compound, symmetry, functional, computed least direct gap [eV], lab value
Ga5P3Se3, "Pmm2, no. 25", HSE06, 1.74, -
NiNa5O4, "Pbca, no. 61", r2SCAN, 1.47, -
Pb3Te2Se, "P-3m1, no. 164", HSE06, 1.02, -
Ni10Ge3O16, "R-3m, no. 166", r²SCAN+U, 3.18, -
Mn3Cu10S8, "Cc, no. 9", HSE06, 1.99, -
Ru2Te2SeS, P21, optB86b-vdW, 0.54, -
ZnAlBO4, Pnma, PBEsol, 4.19, -
AlAu2FeO4, "C2/m, no. 12", r²SCAN+U, 0.65, -
ScNbTe3, P3m1, r²SCAN+rVV10, 0.74, -
KAlHF3, Cmmm, HSE06, 8.60, -
indium antimonide (InSb), -, HSE06, 0.26, "band gap 0.17 eV (zincblende, 300 K)"
Co2CaO4, "P2/m, no. 10", r²SCAN+rVV10, 1.66, -